formula  space group  case  method  result
Fe3GaC  Pm-3m  no spin  DFT-PBEsol  lattice constant a 3.699 Å; density 8.178 g/cm³; mean distance to the nearest neighbour 2.003 Å
Pb4SSe3  P4/mmm, tetragonal  uniaxial ε_[001] = -4.5%, ε_⊥ = 0  hybrid DFT (HSE06)  theoretical smallest direct gap 0.292 eV
Sc3Zn  Pm-3m  -  DFT (r2SCAN)  density of states within about 0.2 eV of the Fermi level 1.246 states/eV per atom; mean Fermi velocity 1.977 10⁵ m/s
GaPbTe  R-3m, rhombohedral  -1.5% biaxial strain parallel to (0001), zero out-of-plane strain  rev-vdW-DF2  density of states within about 0.2 eV of the Fermi level 0.535 states/eV per atom; energy relative to the unstrained cell 3.407 meV/atom; mean in-plane stress, positive in tension -1.027 GPa